First-principles data

Within r2SCAN meta-GGA, a carbon substitutional on oxygen adjacent to a chlorine substitutional on oxygen in monoclinic ZrO<sub>2</sub> (P2<sub>1</sub>/c, #14) (charge state -1, at two O sites coordinated by 4 Zr at 2.15–2.27 Å and 3 Zr at 2.05–2.16 Å, respectively) is found to have a Bader charge of Zr (one atom 1.8 Å from the defect's centre) of 2.45 e, a Bader charge of Zr (one atom 1.9 Å from the defect's centre) of 2.45 e, a Bader charge of O (one atom 2.7 Å from the defect's centre) of -1.30 e, a Bader charge of O (one atom 2.8 Å from the defect's centre) of -1.35 e, a Bader charge of O (one atom 3.0 Å from the defect's centre) of -1.36 e and a Bader charge of Zr (mean over 2 atoms 3.1 Å from the defect's centre) of 2.52 e.